Calculated properties

a mean-field microkinetic model on optB88-vdW//rev-vdW-DF2 (worse than guessing on published processes) run on thermal Ni ALD on Ni(111) with CpNiNO dosed before HCOOH, doses: 10 Pa for 2 s then 100 Pa for 10 s, with 5 s purges (remark: this model missed its lab check; the model has no sink for the precursor's carbon, so any that stays limits growth; no growth of Ni, with solid C favoured; that may be false, as this functional puts deposition too far uphill) finished: net per-cycle Ni growth at 200 °C = 0.0096 atoms/nm², net per-cycle Ni growth at 300 °C = 0.021 atoms/nm²
a mean-field microkinetic model on optB88-vdW//rev-vdW-DF2 (worse than guessing on published processes) run on thermal ALD of NiSi on Ni/Si-terminated NiSi(010) (axes b < a < c) from NiCl2, then Si3H8, doses: 10 Pa for 2 s then 100 Pa for 10 s, with 5 s purges (remark: this model missed its lab check; growth may be false or begin too cold, as the functionals may put it too far downhill; growth from the precursor alone may be false; some by-products' volatility is assumed; saturation is unsure, as dense layers rebuild the surface; unlimited, CVD-like growth from an endless supply of gas, off the film's composition; the amount may depend on the film's assumed reach) finished: net per-cycle Ni growth at 400 °C = 41 atoms/nm², net per-cycle Si growth at 400 °C = 81 atoms/nm²